{"compound": "triclinic InB3SbAs3", "space_group": "#1", "method": "PET-OMat-S (machine-learned potential)", "lowest optical phonon at the zone centre (negative if imaginary) [cm⁻¹]": 50.64}
{"compound": "tetragonal Na2LiSbSe4", "space_group": "#82", "method": "PET-OMat-S (machine-learned potential)", "lowest optical phonon at the zone centre (negative if imaginary) [cm⁻¹]": 40.61}
{"compound": "rhombohedral InLaS2", "space_group": "#166", "method": "MACE-MPA-0 (machine-learned potential)", "lowest optical phonon at the zone centre (negative if imaginary) [cm⁻¹]": -41.61}
{"compound": "triclinic Mg4TiSnO8", "space_group": "#2", "method": "rigid-ion Morse (force field)", "lowest optical phonon at the zone centre (negative if imaginary) [cm⁻¹]": 58.38}
{"compound": "monoclinic LiLu2NbO6", "space_group": "#14", "method": "PBEsol", "lowest optical phonon at the zone centre (negative if imaginary) [cm⁻¹]": 56.30, "mean electronic relative permittivity": 4.782, "long-wavelength refractive index (mean over directions)": 2.187}
{"compound": "cubic La2TiAlSe6", "space_group": "#225", "method": "PET-OMat-S (machine-learned potential)", "lowest optical phonon at the zone centre (negative if imaginary) [cm⁻¹]": -104.9}
{"compound": "4H-Ge", "system": "under +3% shear between [0001] and [11-20]", "method": "PBEsol", "lowest optical phonon at the zone centre (negative if imaginary) [cm⁻¹]": 46.66}
{"compound": "tetragonal NbRh6Ga", "space_group": "#123", "method": "PET-OMat-S (machine-learned potential)", "lowest optical phonon at the zone centre (negative if imaginary) [cm⁻¹]": 107.4}
{"compound": "tetragonal Y2PdAu3Ga4", "space_group": "#115", "method": "PBEsol", "lowest optical phonon at the zone centre (negative if imaginary) [cm⁻¹]": 45.16}
{"compound": "monoclinic Ni8AgAu", "space_group": "#10", "method": "EAM (force field)", "lowest optical phonon at the zone centre (negative if imaginary) [cm⁻¹]": 47.62}
{"compound": "Cr2CoGe", "space_group": "P4/mmm", "method": "rVV10", "lowest optical phonon at the zone centre (negative if imaginary) [cm⁻¹]": 120.9}
{"compound": "WTi8", "space_group": "I4/mmm", "method": "PBEsol", "lowest optical phonon at the zone centre (negative if imaginary) [cm⁻¹]": -93.88}
{"compound": "trigonal Ta5NbC3", "space_group": "#157", "method": "PET-OMAD-S (machine-learned potential)", "lowest optical phonon at the zone centre (negative if imaginary) [cm⁻¹]": 122.8}
{"compound": "monoclinic C29H23OP", "space_group": "#9", "system": "external pressure of 2 GPa", "method": "PET-OMAD-S+D3(BJ) (machine-learned potential)", "lowest optical phonon at the zone centre (negative if imaginary) [cm⁻¹]": 39.07}
{"compound": "rhombohedral TiMo2Ni", "space_group": "#166", "method": "PET-OMat-S (machine-learned potential)", "lowest optical phonon at the zone centre (negative if imaginary) [cm⁻¹]": -104.7}
{"compound": "Ba2SrScTi2O9", "space_group": "P-3m1", "method": "MACE-MPA-0 (machine-learned potential)", "lowest optical phonon at the zone centre (negative if imaginary) [cm⁻¹]": 27.73}
{"compound": "tetragonal BaAl2TiO6", "space_group": "#123", "method": "SevenNet-0 (machine-learned potential)", "lowest optical phonon at the zone centre (negative if imaginary) [cm⁻¹]": -380.7}
{"compound": "YRu2Zn3", "space_group": "P6/mmm", "method": "PET-OMAD-S (machine-learned potential)", "lowest optical phonon at the zone centre (negative if imaginary) [cm⁻¹]": 88.28}
{"compound": "hexagonal UReB3", "space_group": "#194", "system": "+2.4% strain applied along the [11-20] axis", "method": "MACE-MPA-0 (machine-learned potential)", "lowest optical phonon at the zone centre (negative if imaginary) [cm⁻¹]": 105.3}
{"compound": "rhombohedral Ag2HfSeO6", "space_group": "#146", "method": "SevenNet-l3i5 (machine-learned potential)", "lowest optical phonon at the zone centre (negative if imaginary) [cm⁻¹]": 66.15}
{"compound": "rhombohedral Pb2BiI", "space_group": "#166", "method": "PBEsol", "lowest optical phonon at the zone centre (negative if imaginary) [cm⁻¹]": 47.79}
{"compound": "tetragonal SrAg2S2", "space_group": "#139", "method": "PBEsol", "lowest optical phonon at the zone centre (negative if imaginary) [cm⁻¹]": 33.75}
{"compound": "orthorhombic SrYF5", "space_group": "#71", "method": "PET-MAD-S 1.6 (machine-learned potential)", "lowest optical phonon at the zone centre (negative if imaginary) [cm⁻¹]": -67.14}
{"compound": "rhombohedral C5As4", "space_group": "#161", "method": "rev-vdW-DF2", "lowest optical phonon at the zone centre (negative if imaginary) [cm⁻¹]": 16.33}
{"compound": "rhombohedral CsNa2Sb", "space_group": "#160", "method": "SevenNet-0 (machine-learned potential)", "lowest optical phonon at the zone centre (negative if imaginary) [cm⁻¹]": 46.47}
{"compound": "rhombohedral Pr2CoCrO6", "space_group": "#148", "method": "SevenNet-l3i5 (machine-learned potential)", "lowest optical phonon at the zone centre (negative if imaginary) [cm⁻¹]": -32.58}
{"compound": "rhombohedral Pt4Ag3", "space_group": "#146", "method": "EAM (force field)", "lowest optical phonon at the zone centre (negative if imaginary) [cm⁻¹]": 88.56}
{"compound": "monoclinic C4H10N2S4", "space_group": "#14", "system": "external pressure of 8 GPa", "method": "PET-OMAD-S+D3(BJ) (machine-learned potential)", "lowest optical phonon at the zone centre (negative if imaginary) [cm⁻¹]": 50.22}
{"compound": "rhombohedral InGa4Al2P7", "space_group": "#160", "method": "SevenNet-0 (machine-learned potential)", "lowest optical phonon at the zone centre (negative if imaginary) [cm⁻¹]": 34.98}
{"compound": "tetragonal FeSc2Si2", "space_group": "#127", "method": "PET-OMat-S (machine-learned potential)", "lowest optical phonon at the zone centre (negative if imaginary) [cm⁻¹]": 68.27}
{"compound": "hexagonal Rh2B3", "space_group": "#194", "method": "HSE06", "lowest optical phonon at the zone centre (negative if imaginary) [cm⁻¹]": 107.1}
{"compound": "Ca2FeO3", "space_group": "Immm", "method": "PET-OMat-S (machine-learned potential)", "lowest optical phonon at the zone centre (negative if imaginary) [cm⁻¹]": 97.38}